[DFT (r2SCAN)] gallium oxide [C2/m], β-gallia-type structure, axes b < c < a, β = 104°, in shear on (100) along [011], other stresses relaxed: true shear stress (at 21% shear strain) = 17.5 GPa, true shear stress (at 21.9% shear strain) = 17.7 GPa, true shear stress (at 22.3% shear strain) = 17.7 GPa
[DFT (r2SCAN)] Ga-Zn-O in the amorphous phase (Ga:Zn at. ratio 1:1), Zn atom (neighbours O at 1.88, 1.94 and 1.95 Å; nearest metal Zn at 2.82 Å; 2.14 Å from the defect) at an O vacancy (charge +1; the missing O was bonded to 4 Zn; nearest metals Zn at 1.9 Å, Zn at 1.9 Å, Zn at 2.1 Å, Zn at 2.8 Å and Ga at 3.3 Å) (remark: a learned potential made the glass; this form is never the stable one in HSE06): net s spin on the atom (in its PAW sphere) = 0.004 electrons, net p spin on the atom (in its PAW sphere) = 0.005 electrons, net d spin on the atom (in its PAW sphere) = 0.010 electrons
[RPBE//r2SCAN+rVV10] otherwise clean silicon (001)-(2×1) surface, reaction Cl* + H* → HCl(g) (recombinative desorption) at neighbouring atoms of two dimers in one row (Si-Cl and C-H), 2.36 nm² cell (remark: not checked against measurements; a state with two lone dangling bonds may have a lower, spin-polarized form; other bonds change too; the surface rearranged as it relaxed): reaction energy (to the separated products) = 2.21 eV, reaction energy (to the adsorbed products, before desorption) = 2.30 eV, desorption energy of the gaseous product = -0.09 eV
[harmonic transition-state theory on RPBE//rev-vdW-DF2] the reaction chain-C6* → CCCC* + C2* on Ir(111), chain-C6: a chain of bare carbon atoms: log10 of the forward rate constant in s⁻¹ (200 °C) = -10.5, log10 of the forward rate constant in s⁻¹ (300 °C) = -6.4, log10 of the forward rate constant in s⁻¹ (400 °C) = -3.6, log10 of the backward rate constant in s⁻¹ (300 °C, per site at unit coverages) = 1.9
[DFT (r2SCAN)] intermetallic Mo3Al [Pm-3n], interstitial H (H_i) diffusion, at the highest saddle for diffusion in three dimensions, H next to 1 Al and 3 Mo: vibrational energy ħω of H in the fixed host (lower of two modes across the path) = 179 meV, vibrational energy ħω of H in the fixed host (higher of two modes across the path) = 240 meV
[PBEsol ΔSCF on r2SCAN+rVV10 geometries] α-cristobalite SiO2(101) surface with 4.9 single silanol groups per nm², C atom (in CH3; bonded to 3 H, and to O of the surface) of reacted CH2 (turned into CH3 (with H from the slab, on O)), coverage 0.61 per nm² (remark: its lab check passed, but had no case like this; other products may be lower): core-level C 1s binding energy (from the vacuum level of the adsorbate-free surface, calibrated to one measured line) = 292.27 eV
[HSE06 on r2SCAN geometries] interstitial Mg impurity in a-Si:H with hydrogen concentration of 10 at.%, charge +1, Fermi level at mid-gap, mean over cells' lowest sites (remark: not checked against measurements; a learned potential made the glass; charge or spin leaves the guest in some cells; the glass settled further in some cells): solution energy (against a free Mg atom) = -1.24 eV
[r2SCAN+rVV10 on rescaled rev-vdW-DF2 geometries] Ti in place of one Co atom in the top plane of the ferromagnetic Co(0001) surface (remark: the same calculation in rev-vdW-DF2 missed its lab check on pure metals): substitution energy (Ti taken from solid Ti, Co returned to ferromagnetic solid Co) = -0.39 eV, segregation energy (from the like site 4.0 Å deep, negative if this site is favored) = -0.13 eV
[transition-state theory on PBE0-D3(BJ)] the gas-phase reaction Y(NEt2)3 → YH(NEt2)2 + EtN=CHMe (remark: not checked against measurements; the saddle lies below the separated products): log10 of the high-pressure rate constant in s⁻¹ (200 °C) = -0.1, log10 of the high-pressure rate constant in s⁻¹ (300 °C) = 3.7, log10 of the high-pressure rate constant in s⁻¹ (400 °C) = 5.9
[B2GP-PLYP-D3(BJ)//ωB97X-D3(BJ)] gaseous SiFCl2I, name: dichlorofluoroiodosilane (remark: not checked against measurements): adiabatic electron affinity = 1.05 eV, anion vertical detachment energy = 2.69 eV
[PBEsol on HSE06 geometries] wurtzite gallium nitride, Co-on-Ga substitution, charge -1, spin 3/2, about C3v symmetry, nucleus: Ga with 4 N at 1.91 to 1.97 Å, 3.17 Å from the atom with the most spin, mean of 3 alike: quadrupole coupling eQVzz/h of ⁶⁹Ga = -12.2 MHz, net spin on the atom (in its Voronoi cell) = 0.006 electrons
[DFT (r2SCAN)] a-InGaZnO (In:Ga:Zn = 1:3:6), H atom (neighbours Ga at 1.71 Å (which has 4 O), Zn at 1.77 Å (4 O); nearest O at 2.35 and 2.41 Å) at interstitial H (charge -1; as H on metal; nearest metals Ga at 1.7 Å, Zn at 1.8 Å, Ga at 2.2 Å, Ga at 2.6 Å and In at 3.5 Å) (remark: such values missed their lab check, which had only other elements; a learned potential made the glass; usually not the lowest form at this charge): quadrupole coupling C_Q of ²H = 0.054 MHz, field-gradient asymmetry η = 0.24